DFT results

Crystal, Space group, Method, Mean interatomic distance between iodine and its 5 nearest neighbouring atoms [angstrom], Mean interatomic distance between bromine and its 5 nearest neighbouring atoms [angstrom]
SnCN2H5I2Br, Pm, LDA, 2.982, 2.983